Calculated properties

* Mn2Ru2PtNi3 [C2/m, monoclinic], on the lattice of Mn2Fe2PtNi3: DFT-HSE06 total magnetic moment per atom 0.00 μB/atom
* KAgMnCl6 [P312]: r2SCAN+rVV10 total magnetic moment per atom 0.33 μB/atom